compound	case	functional	remark	Rice-Wang change in the work of separation per solute atom (negative if embrittling) (solute on the TiN fracture surface) [eV]	change in the work of separation per area (solute on the TiN fracture surface) [J/m²]
interstitial O at the coincidence interface of B20 CoSi(001) with N-terminated TiN(111)	A = 1.15 nm² per solute, coincidence lattice of 6:15 surface meshes, azimuthal rotation 0°, TiN strained by 1.5% and -2.4%	r2SCAN	this method missed its lab check; an idealized interface, with no sites tried inside the TiN; may not be fully relaxed; the host has moments that may be an artifact; the interface was relaxed in a higher electronic state	1.38	0.19